First-principles data

At the DFT (r2SCAN) level, the (01-12) surface of Na5Pd2Tl5 in R-3m shows a surface energy of 0.39 J/m2.

At the r2SCAN+rVV10 level, the (100) surface of BeSnAsP in Cc (remark: may be polar) shows a surface energy of 1.08 J/m2.

At the DFT (r2SCAN) level, the (21-30) surface of Zr6CuPb2 in P-62m shows a surface energy of 1.61 J/m2.

According to DFT-PBEsol, Sc4RhIn(100) in F-43m, #216 has a surface energy of 1.52 J/m2.

At the DFT (r2SCAN) level, sulvanite-type Cu3VSe4(100) (remark: may be polar) shows a surface energy of 0.62 J/m2.

At the DFT (r2SCAN) level, HfZr4O(71-1) in C2/c, #15 shows a surface energy of 1.98 J/m2.

At the DFT (r2SCAN) level, Sc3PtCu2(0001) in P-3m1, #164 shows a surface energy of 1.43 J/m2.

At the r2SCAN+rVV10 level, Sc5Te4(110) in I4/m, #87 shows a surface energy of 0.50 J/m2.

At the DFT (r2SCAN) level, Y4Ni2GaGe4(40-1) in C2/m, #12 (NSP calculation) shows a surface energy of 1.23 J/m2.

At the DFT (r2SCAN) level, Na2Zn2O3(100) in P21/c, #14 (remark: perhaps lowered by a distortion) shows a surface energy of 0.77 J/m2.

At the DFT (r2SCAN) level, Mg2NiNb2O8(311) in C2/c, #15 shows a surface energy of 1.19 J/m2.

At the r2SCAN+rVV10 level, Ba4N2Cl5(110) in Immm, #71 shows a surface energy of 0.39 J/m2.